Calculated properties

orthorhombic cadmium germanium diarsenide (space group Amm2) by PET-OMAD-S (machine-learned potential) -> formation energy 0.03 eV per atom [experiment: CdGeAs2 (I-42d): formation enthalpy -64.8 kJ/mol]
tetragonal AgHfMn (space group I4mm) by DFT (PBEsol) -> formation energy 0.10 eV per atom
tetragonal SiSm2Zn (space group P4/mmm) by r2SCAN meta-GGA -> formation energy -0.41 eV per atom
rhombohedral AgCu3In2Ni2 (space group R3m) by r2SCAN+rVV10 (remark: doubtful: it includes the strain energy of another functional's geometry) -> formation energy 0.07 eV per atom
tetragonal ordered BaSi0.25Ge0.75N2 (space group P-4) by PET-OMAD-S (machine-learned potential) -> formation energy -0.74 eV per atom
tetragonal Nb7Ru (space group I4/mmm) by vdW-DF-cx -> formation energy -0.13 eV per atom
monoclinic BiLaO4 (space group C2/c) by MACE-MPA-0 (machine-learned potential) -> formation energy -2.16 eV per atom
trigonal BaPtS6Te (space group P312) by MS2 (remark: doubtful: it includes the strain energy of another functional's geometry) -> formation energy -0.53 eV per atom
tetragonal CrFePt6 (space group P4/mmm) by DFT (PBEsol) -> formation energy -0.19 eV per atom
In5BP6 (space group C2/m) by DFT (PBEsol) -> formation energy 0.15 eV per atom
C10H8As3O6V (space group C2) by HSE06+D3(BJ) (remark: doubtful: it includes the strain energy of another functional's geometry) -> formation energy -0.15 eV per atom
trigonal BePbSe4Zn2 (space group P3m1) by SCAN -> formation energy -0.63 eV per atom
Al5Sb3Se3 (space group Pmm2) by r2SCAN meta-GGA -> formation energy -0.56 eV per atom
Sn3Cd2S5 (space group R3m) by vdW-DF-C09 (remark: doubtful: it includes the strain energy of another functional's geometry) -> formation energy -0.65 eV per atom
CdTa2Mo (space group P4/mmm) by HSE06 hybrid DFT (remark: doubtful: it includes the strain energy of another functional's geometry) -> formation energy 0.07 eV per atom
rhombohedral ordered In0.25Ga0.25Al0.5Sb (space group R3m) by AM05 -> formation energy -0.10 eV per atom
Sc2TiN3 (space group Cmmm) by TM (remark: doubtful: it includes the strain energy of another functional's geometry) -> formation energy -1.94 eV per atom
rhombohedral Cd7S6Te (space group R-3m) by PET-MAD-S 1.6 (machine-learned potential) -> formation energy -0.69 eV per atom
tetragonal AuFeGa2Rh4 (space group P4/mmm) by AM05 (remark: doubtful: it includes the strain energy of another functional's geometry) -> formation energy -0.32 eV per atom
trigonal CGa2GeV4 (space group P-3m1) by SevenNet-l3i5 (machine-learned potential) -> formation energy -0.35 eV per atom
Cs3TlF6 (space group I4/mmm) by SevenNet-l3i5+D3(BJ) (machine-learned potential) -> formation energy -2.49 eV per atom
TaTiSi3C5 (space group Cm) by r2SCAN meta-GGA -> formation energy -0.16 eV per atom
PtIr2Ge4 (space group R-3m) by r2SCAN+rVV10 -> formation energy -0.29 eV per atom
monoclinic Mg2MoO5 (space group C2) by DFT (PBEsol) -> formation energy -2.35 eV per atom
monoclinic MgO5Te2 (space group C2/c) by DFT (PBEsol) -> formation energy -1.57 eV per atom
cubic Br6Cs2Ta (space group Fm-3m) by SCAN (remark: doubtful: it includes the strain energy of another functional's geometry) -> formation energy -1.63 eV per atom
orthorhombic Ag2Tl (space group Cmcm) by r2SCAN meta-GGA -> formation energy 0.09 eV per atom
tetragonal Cr3Fe7Ni2Pd2 (space group P4mm) by SevenNet-0 (machine-learned potential) -> formation energy 0.03 eV per atom
monoclinic Cu2In3Sn2 (space group C2/m) by optB88-vdW (remark: doubtful: it includes the strain energy of another functional's geometry) -> formation energy 0.13 eV per atom
rhombohedral FSeSm (space group R-3m) by SOGGA (remark: doubtful: it includes the strain energy of another functional's geometry) -> formation energy -2.44 eV per atom
Cu2ZnGeS4 (space group Aem2) by r2SCAN meta-GGA -> formation energy -0.57 eV per atom
tetragonal HfN8Si5 (space group I-4) by DFT (PBEsol) -> formation energy -1.15 eV per atom